DFT results

Ca<sub>5</sub>Cd<sub>3</sub> (#123) by r2SCAN -> Ca-3d N(E<sub>F</sub>) per eV per Ca atom 0.74, Cd-4d N(E<sub>F</sub>) per eV per Cd atom 0.008
Ba2HfAs3 (Cmcm) by r²SCAN+rVV10 -> 400–700 nm absorption cross section per volume of a sphere in water in the small-particle limit 11 μm²/μm³, 700–1350 nm absorption cross section per volume of a sphere in water in the small-particle limit 6.8 μm²/μm³
La<sub>4</sub>Te<sub>7</sub> (#111) by HSE06 -> computed energy gap including spin-orbit interaction 0.00 eV
CsNp<sub>2</sub>O<sub>7</sub>Sr (#123) by r2SCAN -> Np–O nearest-neighbor distance 1.87 Å, Sr–O nearest-neighbor distance 2.78 Å, Cs–O nearest-neighbor distance 3.37 Å
CeCuLiP<sub>2</sub> (#156) by r²SCAN shifted to the HSE06 gap -> index of refraction at 589 nm for light polarized perpendicular to the c-axis 4.75, index of refraction for c-polarized light (589 nm) 5.17
Al<sub>2</sub>Cu<sub>2</sub>Sr (#139) by r2SCAN -> real part of the dielectric constant at a wavelength of 633 nm -14, ε″(633 nm) 14
As<sub>5</sub>La<sub>8</sub>P (#82) by r²SCAN+rVV10 -> incompressibility 69 GPa
Al<sub>3</sub>MgY (#63) by r2SCAN -> ω<sub>p</sub> 4.01 eV, √⟨v_F²⟩ 6.73 ×10⁵ m/s, resistivity–mean free path product (ρλ) 22.3 ×10⁻¹⁶ Ω m², min. plasma freq. 1.90 eV, largest intraband plasma frequency 5.77 eV, ρ × λ (best axis) 11.3 ×10⁻¹⁶ Ω m²